{"compound": "triclinic copper(II) tungstate", "system": "tungsten-site niobium, 1 in 4", "method": "GAM", "remark": "not the ground state", "net spin moment of the cell [μB]": 2.992, "largest spin moment on one atom [μB]": 0.545}
{"compound": "LaMn7O12", "space_group": "Im-3, No. 204", "system": "manganese-site tin (4-fold site), 1 in 14", "method": "HSE03", "net spin moment of the cell [μB]": 53, "largest spin moment on one atom [μB]": 3.751}